Calculated properties

LaYOs2Ge2Si4 (Amm2); PBEsol; volume: 18.0 Å³ per atom
LaNiSb (F-43m), on the lattice of LuNiSb; HSE06; calculated smallest direct gap: 1.147 eV; largest spin moment on one atom: 0.000 μB
PbCdAg₂Te₄ (I4̄2m); PET-OMat-S (machine-learned potential); shear modulus (Hill average): 9.39 GPa; Young's modulus (Hill average): 25.85 GPa; elastic constant C11: 42.64 GPa; elastic constant C12: 32.49 GPa; elastic constant C13: 30.95 GPa; elastic constant C33: 41.47 GPa
NbTaAu₂Ag₄Se₃S₅ (Pm); PBEsol; calculated band gap: 1.11 eV
AlCuRu (Cmcm); MACE-MPA-0 (machine-learned potential); lowest optical phonon at the zone centre (negative if imaginary): -56.54 cm⁻¹
Hg₄Br₃Cl₃I₂ (Fmm2); HSE06+D3(BJ); energy of formation: -0.71 eV per atom
Sc₆SbAs₃Se₂ (C2); PET-OMAD-S (machine-learned potential); lowest optical phonon at the zone centre (negative if imaginary): 93.22 cm⁻¹
Mn3SnGe2 (P6/mmm); r2SCAN (remark: without LO-TO splitting); top optical phonon: 306 cm⁻¹
AlLaGe (P6̄m2); MS1 (remark: doubtful); mean Fermi velocity: 3.695 10⁵ m/s
Cr₂LaSi₂C (P4/mmm), uniaxial strain ε = +0.5% along [001]; HSE06 (remark: without LO-TO splitting); top optical phonon: 503 cm⁻¹
Cu₂SiSeTe₂ (Cmc2₁); BEEF-vdW (remark: doubtful: it includes the strain energy of another functional's geometry); energy of formation: -0.09 eV per atom
PdNi₂Si₂ (P4/mbm); SevenNet-0 (machine-learned potential); lowest optical phonon at the zone centre (negative if imaginary): 51.36 cm⁻¹
Bi₄Mg₄RbK₃ (I4mm); PBEsol0; shear modulus (Hill average): 14.21 GPa; Young's modulus (Hill average): 35.22 GPa; highest zone-centre vibration of the computed cell: 258.9 cm⁻¹; energy of mixing from RbMgBi and KMgBi in the P4/nmm structure: 1.498 meV/atom; Poisson's ratio (Hill average): 0.239; longitudinal speed of sound in a polycrystal: 2.961 km/s
Al₅W (R32), uniaxial strain ε = +2.4% along [11̄00]; PBEsol+SOC; density of states within about 0.2 eV of the Fermi level: 0.262 states/eV per atom
hexagonal Mn3Ge (P63/mmc), +0.8% biaxial strain in the (0001) plane; r2SCAN; lowest optical phonon at the zone centre (negative if imaginary): 108.8 cm⁻¹
Au₃LaB (Pm3̄m); PBEsol; energy of formation: -0.27 eV per atom